Within r2SCAN+rVV10, TlAgBa$_4$I$_2$ [#10] is found to have a site moments (Ag) of 0.05 μB.
Li$_2$Ti$_2$P$_3$O$_{12}$ [#60] was studied in r2SCAN+U, where its site moments (Ti) equals 0.38 μB.
YMnAl₃ [Pnma] was studied in r2SCAN, where its site moments (Y) equals -0.04 μB and its site moments (Mn) equals 3.04 μB.
VCaKBr$_6$ [#15] was studied in r2SCAN+U+rVV10, where its site moments (V) equals 1.86 μB.